DFT results

When NaLiB2N2H10 (P-1, No. 2) is calculated with r²SCAN+rVV10, the first-neighbor distance r(N–H) is 1.02 Å, the first-neighbor distance r(B–H) is 1.23 Å, the first-neighbor distance r(Li–H) is 2.02 Å and the first-neighbor distance r(Na–H) is 2.25 Å. When the francium rubidium platinum oxide FrRb2PtO4 (Immm, No. 71) is calculated with r²SCAN, the first-neighbor distance r(Pt–O) is 1.89 Å, the first-neighbor distance r(Rb–O) is 2.86 Å and the first-neighbor distance r(Fr–O) is 3.22 Å.